Simulation summary

The (101) face of ZrTi2Ga4 (I4/mmm, #139) (slab: large) was studied in RPBE, where its adsorption energy of F by RPBE equals -1.577 eV.
Within RPBE, the (114) surface of ZrNi2Al5 (I4/mmm) (slab: large) is found to have an adsorption energy of F by RPBE of -1.43 eV.
The (111) face of L12 PtCu3 (slab: large) was studied in RPBE, where its adsorption energy of F by RPBE equals 0.045 eV.
Within RPBE, the (111) surface of L12 LaSn3 (Pm-3m) (slab: large) is found to have an adsorption energy of F by RPBE of -1.51 eV.
The (001) face of Hf4N5 (I4/m, #87) (slab: large) was studied in RPBE, where its adsorption energy of F by RPBE equals -1.95 eV.
Within RPBE, the (112) face of LaNi2SnSb (P4/nmm, #129) (slab: large) is found to have an adsorption energy of F by RPBE of -1.49 eV.
Zr6C5O (C2/m) (slab: large) was studied in RPBE, where its adsorption energy of F by RPBE equals -1.477 eV.
The (112) face of CoIr3 (I4/mmm, #139) (slab: large) was studied in RPBE, where its adsorption energy of F by RPBE equals 0.413 eV.
The (10-1) face of HfTa5C6 (C2/m, #12) (slab: large) was studied in RPBE, where its adsorption energy of F by RPBE equals -1.566 eV.
Within RPBE, the (110) face of DyNb2Ga4 (I4/mmm, #139) (slab: large) is found to have an adsorption energy of F by RPBE of -1.494 eV.
The (111) face of TiWB2 (Amm2, #38) (slab: large) was studied in RPBE, where its adsorption energy of F by RPBE equals -1.343 eV.